Within PET-MAD-S 1.6 (machine-learned potential), VAlN [P4/nmm] is found to have a K0 of 170 GPa.

Within r2SCAN meta-GGA, a nanosheet of PbSnO2 (+1.5% uniaxial strain along a shortest lattice vector) (remark: doubtful) is found to have a conduction band minimum below the vacuum level of 3.11 eV.

tetragonal SrHg2As2 [I4/mmm, tetragonal] was studied in DFT (PBEsol), where its D_calc equals 8.677 g cm⁻³, its mean NN distance equals 2.841 Å, its unit-cell parameter a equals 4.308 Å, its lattice parameter c equals 13.17 Å and its mean Sr-site bond distance (CN = 16) equals 3.612 Å.

monoclinic In2Ga2AlAs5 [Cm, monoclinic] (+1.5% uniaxial strain along [001], other dimensions held) was studied in MACE-MPA-0 (machine-learned potential), where its energy difference ΔE with respect to the unstrained lattice equals 1.378 meV/atom and its uniaxial stress σ (positive in tension) equals 1.147 GPa.

Within DFT-LDA, rhombohedral PbCdSeTe [R3m, rhombohedral] (+1.6% uniaxial strain along [0001]) is found to have an average volume per atom of 26.9 A^3/atom.

LaRe2SiC [Cmcm] was studied in SevenNet-l3i5 (machine-learned potential), where its frequency of the lowest Γ-point optical mode (negative values denote imaginary frequencies) equals 78.30 cm⁻¹.

Within DFT-LDA, trigonal TaNbVN3 [P3m1, trigonal] (-1.5% uniaxial strain along [0001]) is found to have a mean density of states in a window of roughly ±0.2 eV centred on EF of 0.150 states/eV per atom, an energy difference ΔE with respect to the unstrained lattice of 5.955 meV/atom and a uniaxial stress σ (positive in tension) of -12.71 GPa.

Within DFT (PBE), a nanosheet of GeSe (-1.6% uniaxial strain in its plane, at right angles to a shortest lattice vector) is found to have a mean NN distance of 2.547 Å, a thickness t measured between outermost atomic centres of 1.452 Å, a shortest Se nearest-neighbour distance of 2.547 Å, a longest Se bond length in the first coordination shell of 2.562 Å and a resulting in-plane strain in the transverse direction of 0.371 %.

monoclinic Y3In2Al2GaN8 [Cm, monoclinic] (+1.2% uniaxial strain along [100]) was studied in DFT (PBEsol), where its longest Al bond length in the first coordination shell equals 2.300 Å and its average lateral strain equals -0.178 %.

orthorhombic Cu4Ag2GaSn [Amm2, orthorhombic] (+2% biaxial strain in the (010) plane, other dimensions held) was studied in r2SCAN meta-GGA, where its mean NN distance equals 2.623 Å, its shortest Ag nearest-neighbour distance equals 2.618 Å and its longest Ag bond length in the first coordination shell equals 3.137 Å.

tetragonal CoNi4Si10 [I4/mmm, tetragonal] (-0.5% biaxial strain in the (001) plane) was studied in DFT (PBEsol), where its average volume per atom equals 12.9 A^3/atom.

Within LAK, Pb2Ir2O5 [P4/mmm] is found to have a magnetization M of 0.23 μB per atom.